compound  space group  case  method  remark  result
monoclinic ordered Sn₀.₂Si₀.₃Ge₀.₅  Cm  Sb dopant on a Sn site (SbSn) (site 1 of 2), on 1 of 6 sublattice sites  r²SCAN  -  computed widest gap near the Fermi level 0.328 eV; computed gap between filled and empty levels 0.000 eV
Mn₂Fe₃  -  (100)-oriented film, film thickness ~10 Å, {211}-oriented with respect to the parent cubic axes  LDA  -  density of states within about 0.2 eV of the Fermi level 1.636 states/eV per atom
MoP2  Cmc21  -  r2SCAN+rVV10  doubtful: it includes the strain energy of another functional's geometry  energy of formation -0.58 eV per atom
Li2SiO3  Cmc21  (110) surface, 4.7 Å film  HSE06@PBE  -  computed band gap 5.44 eV
SnSi2O6  C2  -  SevenNet-0 (machine-learned potential)  -  volume 15.0 Å³ per atom
trigonal ordered Sn₀.₂₅Si₀.₇₅  P3m1  P dopant on a Sn site (PSn), on 1 of 9 sublattice sites  LDA  doubtful: it includes the strain energy of another functional's geometry  substitution energy -0.31 eV
L10 PdAu  P4/mmm  (110) surface plane, 10.0 Å slab  GGA-PBEsol  -  surface energy 1.61 J/m²
rhombohedral ordered ZnS₀.₅Te₀.₅  R3m  (112̄0) surface plane, 6.2 Å slab  GGA-PBE  -  mean distance to the nearest neighbour 2.387 Å; distance between the film's outermost nuclei 4.754 Å; shortest distance between two atoms 2.279 Å
rutile GeO2  P42/mnm  (110) surface, 15.6 Å film  GGA-PBEsol  -  ionization potential 7.81 eV
rhombohedral MgAl₃Si₈  R3̄m  -  WC  -  density of states within about 0.4 eV of the Fermi level 0.290 states/eV per atom; energy of mixing from MgSi2 and AlSi2 in the R-3m structure 12.06 meV/atom
rhombohedral HfTiNO  R3m  F dopant on an O site (FO), x_F = 25%  GGA-PBEsol  -  density of states within about 0.4 eV of the Fermi level 0.460 states/eV per atom
BaSrTa2O6  P4/mmm  -  r²SCAN  -  density of states within about 0.4 eV of the Fermi level 0.242 states/eV per atom
BiSbTe3  R3m  sheet, 1 layer  PBE+D3(BJ)  -  electron affinity 4.23 eV
orthorhombic Ta₃HfTi₄Si₈  Pmm2  -  GGA-PBE  doubtful: the cell and its end members may not have kept one structure  energy of mixing from Ta3Ti5Si8 and Ta3Hf5Si8 in the Pmm2 structure 5.641 meV/atom
monoclinic GeSi₂N₄  Cc  neutral Ge vacancy (VGe), 28-atom host supercell  GGA-PBEsol  -  net spin moment of the cell 4 μB
tetrataenite (NiFe)  -  (110) surface plane, 5.2 Å slab  RPBE  doubtful: it includes the strain energy of another functional's geometry  surface energy 2.04 J/m²